DFT results

Q: What does optB86b-vdW on r2SCAN geometries give for Zr impurity in Mo3Si in Pm-3n (element-rich limits at μi = μi(pure element) or where a vacancy formation energy reaches zero, other compounds neglected) (remark: the same calculation in r2SCAN missed its lab check)?
A: The equilibrium activation energy of diffusion by Mo vacancies, from its most stable site (Mo-rich) is 5.04 eV and the equilibrium activation energy of diffusion by Mo vacancies, from its most stable site (Si-rich) is 4.63 eV.